Calculated properties

Calculations on the reaction O-SiH2(NHtBu)* + O → O-SiH(NHtBu)* + OH (hydrogen abstraction by a radical; following O-H* + SiH2(NHtBu)2 → O-SiH2(NHtBu)* + tBuNH2; the grafted Si is bonded to one O of the surface) on low-cristobalite SiO₂(101) carrying 4.9 single (Q³) SiOH groups per 100 Å² (in-plane supercell area of 1.63 nm²) with HSE06-D3(BJ)//r²SCAN+rVV10 yield a calculated thin-slab band gap including surface states before the reaction of 6.12 eV, an E_HOMO (slab, vs. vacuum, before reaction) of -7.12 eV, a lowest unoccupied energy level of the starting slab with respect to vacuum of -1.00 eV, a calculated E_gap (thin slab, incl. surface states, after reaction, any gas product removed) of 2.91 eV, a post-reaction HOMO level of the slab relative to E_vac (any gaseous by-product removed) of -5.35 eV and a vacuum-referenced LUMO level of the slab after the step and desorption of any gaseous product of -2.44 eV.